Simulation summary

We ran r2SCAN+rVV10 with HSE06 band edges on Fm-3m LiF(100) on P4/nmm BiOCl(001) and found that its valence offset (film less substrate) is -1.03 eV and its conduction offset (film less substrate) is 7.45 eV. We ran r2SCAN+rVV10 with HSE06 band edges on Pnma Ca2Ge (001) covered by Fm-3m Li3Sb (111) and found that its valence offset (film less substrate) is -0.333 eV and its conduction offset (film less substrate) is 0.00101 eV. We ran r2SCAN+rVV10 with HSE06 band edges on Fm-3m SrSe (100) covered by Fm-3m Li2Se (111) and found that its valence offset (film less substrate) is -0.224 eV and its conduction offset (film less substrate) is 0.513 eV. When P212121 BaGeO3 (001) covered by P42/mnm SnO2 (101) is calculated with r2SCAN+rVV10 with HSE06 band edges, the valence offset (film less substrate) is 0.646 eV and the conduction offset (film less substrate) is -2.01 eV.